Task: estimate the GGA-PBEsol result for AgAlNiPt (Pmmm).
Answer: density of states within about 0.2 eV of the Fermi energy 0.276 states/eV per atom and mean Fermi speed 3.942 10⁵ m/s